At the RPBE level, silicon at a Σ19 [1-10](116) symmetrical tilt grain boundary in body-centered cubic molybdenum (solute coverage of 1.63 nm⁻²) (remark: the same calculation in r2SCAN missed its lab check) shows a lowest segregation energy E<sub>seg</sub>,min with respect to the most stable solute site in bulk Mo (negative if bound) of -1.49 eV.